Simulation summary

Q: What does RPBE ΔSCF on r²SCAN+rVV10 geometries give for a surface W atom (bonded to 10 W, and to F and Cl of the adsorbate; 0.1 Å above the adsorbate-free surface's top heavy atom) beside reacted ClF3 (split into Cl (on W) and 3 × F (on W)) on bare W(110) (coverage 0.88 per nm²) (remark: its lab check passed, but had no case like this; other products may be lower)?
A: The binding energy E_b of the tungsten 4f7/2 level with respect to the Fermi energy after calibration to one experimental line is 31.42 eV and the W 4f7/2 relative binding energy (substrate line set to zero) is 0.02 eV.